Compound; Symmetry; System; Theory; Remark; Result
SnK2As2; Ibam, #72; -0.8% uniaxial strain along [010]; r²SCAN; -; "direction-averaged hole mass mh (harmonic mean) 1.357 mₑ; E_strain 0.201 meV per atom; uniaxial stress (+ tensile, − compressive) -0.219 GPa"
ordered Mg0.125Cd0.875S0.5Se0.5; P3m1, #156; -; r²SCAN; -; direction-averaged hole mass mh (harmonic mean) 0.415 mₑ
Mg2PbHg2Te5; R3m; -; r²SCAN; -; direction-averaged hole mass mh (harmonic mean) 0.144 mₑ
Mg2SrP2; I4/mmm, #139; on the lattice of BaMg2P2; TASK; -; direction-averaged hole mass mh (harmonic mean) 0.544 mₑ
Na3LiO4; Amm2; -; GGA-PBEsol; doubtful; direction-averaged hole mass mh (harmonic mean) 7.442 mₑ
Bi2ZnO4; C2/m, #12; -; r²SCAN; -; direction-averaged hole mass mh (harmonic mean) 1.148 mₑ
ZnAl2Se4; R-3m; -; MS1; -; direction-averaged hole mass mh (harmonic mean) 0.690 mₑ
distrontium iridium tetroxide (Sr2IrO4); P4/mmm, #123; -; GGA-PBEsol; doubtful: the gap is so narrow that the bands may be inverted; direction-averaged hole mass mh (harmonic mean) 0.587 mₑ